A (100) film of Ti-Ir-Au compound TiIrAu (ca. 13 Å thick, in the ordered crystal's own setting, outermost Au sites occupied by Pt) was studied in WC, where its computed band gap E_g equals 0.00 eV.

Within vdW-DF3-opt1, vanadium molybdenum phosphide (VMoP2) (P-3m1) is found to have a computed band gap E_g of 0.00 eV.

As measured, bulk O4SiZn2 (willemite, R-3) has a band gap of 5.4 eV. the O4SiZn2 (101) surface (I-42m) (film thickness 12.1 Å) was studied in hybrid DFT (HSE06), where its computed band gap E_g equals 4.61 eV.

Within HSE03, the GeLi2PbS3Se (010) surface (Cm) (film thickness 18.4 Å) is found to have a computed band gap E_g of 2.64 eV.

S5Sc5Si (C2/m) was studied in BEEF-vdW, where its computed band gap E_g equals 0.00 eV.

A sheet of VSe2H (R3m) (2 layers) was studied in vdW-DF3-opt1, where its computed band gap E_g equals 1.11 eV.

Within hybrid DFT (HSE06), BS2SeY4 (Cmmm) is found to have a computed band gap E_g of 0.00 eV.

Within r2SCAN+D3(BJ)-ATM, the ordered Sn0.5Ge0.5 (100) surface (P2_1) (slab thickness 12.6 Å, H-passivated) is found to have a computed band gap E_g of 0.86 eV.

Within DFT (r2SCAN), the (010) facet of La-Co-Au compound La5CoAu2 (Pbam) (film thickness 6.2 Å) is found to have a computed band gap E_g of 0.00 eV.

A (11-20) film of Ni2CuIn2 (about 8 Å thick (on the ordered crystal's own axes)) was studied in DFT (PBEsol), where its computed band gap E_g equals 0.00 eV.

The (010) facet of potassium gold selenide (KAuSe) (Cmcm) (film thickness 12.2 Å) was studied in hybrid DFT (HSE06), where its computed band gap E_g equals 2.77 eV.

the ordered Hf0.5Zr0.5As0.5P0.5 (11-20) surface (R3m) (film thickness 3.7 Å) was studied in DFT (r2SCAN), where its computed band gap E_g equals 0.00 eV.